Computed values

Within HSE06-D3(BJ)//r2SCAN+rVV10, a neutral Ge atom on Si's site in Br-covered Si(001)-2×1 (2.36 nm² cell) (remark: r2SCAN+rVV10 missed its lab check) is found to have a segregation energy from layer 9 to the surface layer, negative if favorable of 0.19 eV, a segregation energy from the ninth to the second atomic layer, negative if favourable of -0.03 eV, a third-layer segregation energy between the dimer rows, referenced to the ninth layer, negative if favourable of -0.03 eV, an energy change on moving the atom from the ninth to the third layer, beneath a dimer row of 0.03 eV, a segregation energy from the ninth to the fourth atomic layer (between the dimer rows), negative if favourable of -0.03 eV and a segregation energy from layer 9 to layer 4 (beneath a dimer row), negative if favorable of 0.04 eV.